Computed values

According to PBE, MgZnO2 in Cm, monoclinic has a lattice constant a of 11.92 angstrom, a unit-cell edge length b of 3.302 angstrom, a unit-cell parameter c of 7.717 angstrom and a β (conventional cell) of 104.0 degrees.
At the PBE level, the point defect F_O (next to 3 Cd and 1 Zn) in CdZnO2 in R3m, rhombohedral (1 in 14) shows an energy of substitution of -1.1 eV.
According to LAK, a (11-20)-oriented CdHgTe2 surface in P3m1, trigonal (9.2 Å film) has an E_vac − E_VBM of 5.4 eV.
At the PBEsol level, the (100) surface of θ-Al2O3 in C2/m (17.2 Å film) shows an EA of 2.5 eV. In the lab, Al2O3 (phase not stated) shows an electron affinity of 1 eV.
According to PW91, a (010)-oriented Cd3ZnSe2Te2 surface in Cm, monoclinic (8.9 Å film) has an E_vac − E_VBM of 5.5 eV.
At the PBEsol level, a (110)-oriented α-YbH2 surface (8.9 Å film) shows a height difference between the highest and lowest nuclei in the film of 8.695 angstrom and a min. internuclear distance of 2.127 angstrom.
According to LDA, the point defect P_As⁰ in Al4P3As in I-42m, tetragonal (under -0.5% of biaxial strain in the (001) plane, 40-atom cell, from the pure elements) has a ΔE_f of -0.3 eV.
At the PBE level, the point defect V_Se⁰ (next to 2 Sn and 1 Zr) in ZrSnSe4 in Imma, orthorhombic (24-atom cell) shows a D(E) averaged from about 0.4 eV below to about 0.4 eV above E_F of 0.244 states/eV per atom.
According to PBEsol, Sb substituting for Ge (site 1 of 3) in Si3Ge3N8 in Pm (1 in 6) has a lattice constant a of 7.951 angstrom, a unit-cell edge length b of 3.032 angstrom, a unit-cell parameter c of 7.793 angstrom, a mean dopant–neighbour distance over the 4 closest atoms of 2.045 angstrom and a relative change in volume per atom of 2.077 %.
At the PBEsol level, Mo substituting for Si (site 2 of 5) in SiC in P3m1 (1 in 20) (remark: doubtful) shows an energy of substitution of 4.1 eV.
According to PBEsol, a (110)-oriented L21 FeCo2Si surface (7.8 Å film) has a magnetic moment per atom of 1.2 μB per atom.
According to rev-vdW-DF2, the (001) surface of PdSe2 in Pa-3 (9.4 Å film) (remark: doubtful: it includes the strain energy of another functional's geometry) has a surface formation energy of 0.5 J/m^2.
At the HSE06@PBE level, a freestanding sheet of SnPtS2Se2 in Pm, monoclinic (2 layers) shows a computed lowest direct bandgap of 1.742 eV.
At the PBE0 level, the point defect Mn_Cd in cinnabar CdTe (16.7% Mn) shows a cell spin magnetic moment of 5 μ_B and a highest spin moment of any atom of 4.505 μ_B.
According to PBEsol, a (10-10)-oriented wurtzite SiGe surface in P63mc, hexagonal (16.9 Å film, hydrogen-capped) has an E_vac − E_VBM of 4.2 eV.
According to SevenNet-l3i5 (machine-learned potential), the point defect Nb_Ti in cubic perovskite SrTiO3 (1 in 8) has an energy of substitution of 1.6 eV.